Calculated properties

| compound | space group | functional | elastic constant C11 [GPa] | elastic constant C12 [GPa] | elastic constant C13 [GPa] | elastic constant C33 [GPa] | elastic constant C44 [GPa] |
|---|---|---|---|---|---|---|---|
| AgCu3Ni2Sn2 | R3m | MACE-MPA-0 (machine-learned potential) | 159.6 | 101.7 | 88.55 | 118.8 | 10.97 |